## Ac4Pt3 in I-43d, cubic
r2SCAN meta-GGA results
magnetic moment: 0.00 μB per atom

## calcium metaborate-I
r2SCAN+rVV10 results
magnetic moment: 0.00 μB per atom